{"compound": "wurtzite GaN with Mg on 8.33% of the cation sites and O on 8.33% of the anion sites", "system": "stress-free, one quasi-random Ga44Mg4N44O4 cell", "method": "HSE06", "remark": "not checked against measurements", "static permittivity perpendicular to c (at fixed strain)": 9.12, "static permittivity along c (at fixed strain)": 10.32}
{"compound": "clean GaAs(110) slab", "system": "Cl atom (bonded to Hf; one of 2 alike) of intact adsorbed HfCl4, coverage = 0.74/nm2", "method": "r2SCAN on r2SCAN+rVV10 geometries", "Bader charge of Cl (ground state) [e]": -0.57, "Bader charge of Cl (with the core hole, counting its charge) [e]": 0.09, "adsorbate's gain of Bader electrons with the core hole (which overstates the charge transfer)": 0.28}